Calculated properties

Within r2SCAN+SOC, AlInZnTeSe3 (P1) is found to have a undoped Seebeck coefficient (best conducting, 900 K) of -84 μV/K, a undoped Seebeck coefficient (second, 900 K) of -863 μV/K and a undoped Seebeck coefficient (third, 900 K) of -625 μV/K. Within r2SCAN+rVV10, ordered Na0.5Li0.5AlTe2 (I-4) is found to have a mean on site force constant (Na) of 37 N/m, a mean on site force constant (Li) of 26 N/m, a mean on site force constant (Al) of 139 N/m and a mean on site force constant (Te) of 101 N/m.